Computed values

compound & space group & method & remark & formation enthalpy [eV/atom] \\
\hline
Cd5HgS5Se & P31m & rSCAN & doubtful: it includes the strain energy of another functional's geometry & -0.69 \\